DFT results

We ran DFT-r2SCAN on arsenic on the oxygen site (As_O) (2-fold site) in MgV2O6 (C2/m, no. 12) (1 in 36) and found that its net spin moment of the cell is 0.999 μB and its largest spin moment on one atom is 0.298 μB.

We ran TM on nitrogen on the oxygen site (NO) (4-fold site) in NaC2O2 (P2_1/c, no. 14) (12.5% N) and found that its net spin moment of the cell is 1 μB and its largest spin moment on one atom is 0.396 μB.

When Sn substituting for Ti (site 3 of 3) in Cr2Ti3CN4 (R3m) (1 in 12) is calculated with HISS, the net spin moment of the cell is 20.9 μB and the largest spin moment on one atom is 2.608 μB.

When rhodium on the molybdenum site (RhMo) in scheelite-type BaMoO4 (I4_1/a, no. 88) (1 in 4) is calculated with DFT-PBEsol, the net spin moment of the cell is 1 μB and the largest spin moment on one atom is 0.364 μB.

We ran DFT (LDA) on a neutral calcium-on-titanium antisite (CaTi) (site 2 of 2) in CaPbTi2O6 (P4mm, no. 99) (40-atom cell) (remark: doubtful) and found that its net spin moment of the cell is 0.369 μB and its largest spin moment on one atom is 0.057 μB.

When lead on the niobium site (PbNb) in lithium niobite (LiNbO2) (1 in 8) is calculated with DFT-PBEsol (remark: doubtful: the moment doesn't fit the electron count, so bands are partly filled on this k-mesh), the net spin moment of the cell is 0.873 μB and the largest spin moment on one atom is 0.077 μB.

When fluorine on the oxygen site (FO) in RaBiO2I (C2/c, no. 15) (1 in 12) is calculated with DFT-PBEsol, the net spin moment of the cell is 1 μB and the largest spin moment on one atom is 0.132 μB.

When phosphorus on the oxygen site (PO) (site 4 of 6) in AlNbO4 (P2, no. 3) (1 in 24) is calculated with DFT-PBEsol, the net spin moment of the cell is 1 μB.